DFT results

According to r²SCAN, a dilute B dopant in Ti5VC4 in C2/m has a heat of solution of B on C's site of -1.05 eV, a heat of solution of B on C's site at saturation of 0.94 eV and a change of volume by one atom of B on C's site of 2.2 Å³.